Simulation summary

hR24-WB3 (R-3m, no. 166), Cd in dilute solid solution by r²SCAN → solution energy of Cd on the W site 5.16 eV, enthalpy of solution of Cd substituting for W at the solubility limit 5.16 eV, volume change per Cd atom substituting for W 7.3 Å³